Calculated properties

Sc5Se3 (Pnma), (011) surface by r2SCAN → E_vac − EF 3.32 eV
Ta3Nb2B6 (tantalum niobium boride) (Cmmm), (081) facet by r2SCAN → E_vac − EF 4.60 eV
intermetallic TmYPd (Pnma), (012) facet by r2SCAN → E_vac − EF 3.17 eV
Sc5ZrN4 (scandium zirconium nitride) (C2/m), (001) facet by r2SCAN+rVV10 → E_vac − EF 3.60 eV
PdRh2Nb4Te12 (palladium rhodium niobium telluride) (C2/m), (20-1) facet by r2SCAN+rVV10 → E_vac − EF 4.89 eV
ZrPdSn (F-43m), (100) surface by r2SCAN → E_vac − EF 3.75 eV
Sm3Rh2Ge3 (samarium rhodium germanide) (Cmcm), (010) facet by r2SCAN → E_vac − EF 2.84 eV
intermetallic Nb3W5 (R-3m), (12-32) facet by r2SCAN → E_vac − EF 4.00 eV
LaNbN2 (lanthanum niobium nitride) (Pnma), (001) facet by r2SCAN → E_vac − EF 3.51 eV
intermetallic NbAu (P4/nmm), (101) facet by r2SCAN → E_vac − EF 4.17 eV
LiSrPd2As2 (P-3m1), (11-22) surface by r2SCAN → E_vac − EF 3.70 eV
Zr6Co2N (zirconium cobalt nitride) (C2/m), (100) facet by r2SCAN → E_vac − EF 3.83 eV
CaGa5 (P6/mmm), (21-30) surface by r2SCAN+rVV10 → E_vac − EF 3.94 eV
Fe4Pd (Fmmm), (010) surface by r2SCAN → E_vac − EF 4.66 eV
Sc5Te2 (Cmcm), (151) surface by r2SCAN+rVV10 → E_vac − EF 3.34 eV
La4P2I3 (P-3m1), (0001) facet by r2SCAN+D4 → E_vac − EF 4.40 eV
intermetallic NaAu2Al2 (P4/nmm), (103) facet by r2SCAN → E_vac − EF 4.04 eV
intermetallic Mo4Cr3 (I4/mmm), (001) facet, spin-unpolarized by r2SCAN → E_vac − EF 3.80 eV
Cu3GeS4 (I-42m), (102) facet by r2SCAN → E_vac − EF 5.47 eV
YSc4O (yttrium scandium oxide) (Cmcm), (110) facet by r2SCAN → E_vac − EF 2.90 eV
SrNi3Ge2 (P63/mmc), (11-20) surface, no spin by r2SCAN → E_vac − EF 3.65 eV
V2Sb (vanadium antimonide) (Pmmn), (001) facet by r2SCAN → E_vac − EF 3.70 eV
intermetallic Fe3Pd8 (C2/m), (112) facet by r2SCAN → E_vac − EF 4.65 eV
NiAs-type niobium monosulfide, (10-12) facet by r2SCAN → E_vac − EF 3.62 eV